With PBE, we obtain for AlC2 (space group P6/mmm) (on the lattice of AlB2) an average distance from each atom to its closest neighbor of 1.955 Å and an average distance from the C site to its 3 nearest neighbors of 1.737 Å.
With PBEsol, we obtain for a two-dimensional structure of HfPtSeSTe<sub>2</sub> (using the HfZrSeSTe<sub>2</sub> cell parameters) an average distance from each atom to its closest neighbor of 2.576 Å, a thickness excluding van der Waals radii of 3.588 Å and an average distance from the Pt site to its 6 nearest neighbors of 2.565 Å.
With PBEsol, we obtain for Tl<sub>3</sub>AsSe<sub>3</sub> (space group R3m) (shear strain of +2.25% between the [1-100] and [11-20] directions) an average distance from each atom to its closest neighbor of 2.706 Å, a minimum first-shell distance around As of 2.414 Å and a maximum first-shell bond length around arsenic of 2.418 Å.
Calculations on BaZnCO<sub>3</sub>F<sub>2</sub> (space group P6<sub>3</sub>/m) (+3% (10-10) biaxial strain, out-of-plane dimension fixed) with PBEsol yield an average distance from each atom to its closest neighbor of 1.756 Å, a minimum first-shell distance around Zn of 2.021 Å and a maximum first-shell bond length around zinc of 2.033 Å.
With PBEsol, we obtain for Sr<sub>2</sub>HfSnO<sub>6</sub> (space group I4/m) (-1.5% (001) biaxial strain, out-of-plane dimension fixed) an average distance from each atom to its closest neighbor of 2.144 Å, a minimum first-shell distance around O of 2.034 Å and a maximum first-shell bond length around oxygen of 2.059 Å.
With PBEsol, we obtain for ordered SnSe<sub>0.5</sub>S<sub>0.5</sub> (space group P4/mmm) (using the Pb<sub>2</sub>SeS cell parameters) an average distance from each atom to its closest neighbor of 2.999 Å and an average distance from the Sn site to its 6 nearest neighbors of 3.001 Å.
With PBEsol, we obtain for a two-dimensional structure of AgGaSSe an average distance from each atom to its closest neighbor of 2.416 Å, a thickness excluding van der Waals radii of 3.969 Å, a lattice parameter a of 3.957 Å and an average distance from the Ag site to its 4 nearest neighbors of 2.359 Å.
Calculations on Li3AuO3 (space group P42/mnm) (on the lattice of Li3CuO3) with PBE yield an average distance from each atom to its closest neighbor of 1.900 Å and an average distance from the Au site to its 4 nearest neighbors of 2.017 Å.
Calculations on MgZn2-type CaLi<sub>2</sub> (using the CaMg<sub>2</sub> cell parameters) with PBEsol yield an average distance from each atom to its closest neighbor of 3.223 Å and an average distance from the Li site to its 6 nearest neighbors of 3.087 Å.
With PBEsol, we obtain for a two-dimensional structure of SnCdTe<sub>2</sub> an average distance from each atom to its closest neighbor of 2.935 Å, a thickness excluding van der Waals radii of 3.422 Å, a lattice parameter a of 4.243 Å and an average distance from the Cd site to its 3 nearest neighbors of 3.010 Å.
With PBEsol, we obtain for 15R-ZnS (-3.6% uniaxial deformation along [11-20], cell otherwise fixed) an average distance from each atom to its closest neighbor of 2.290 Å, a minimum first-shell distance around S of 2.289 Å and a maximum first-shell bond length around sulfur of 2.302 Å.
Calculations on LiAg<sub>2</sub>Cd (space group Fm-3m) (using the MgAg<sub>2</sub>Cd cell parameters) with PBEsol yield an average distance from each atom to its closest neighbor of 2.853 Å and an average distance from the Li site to its 8 nearest neighbors of 2.853 Å.